DFT results

PET-MAD-S 1.6 (machine-learned potential) gives rhombohedral ZnGeTe2 [R-3m, No. 166] a formation energy per atom of -0.1 eV/atom.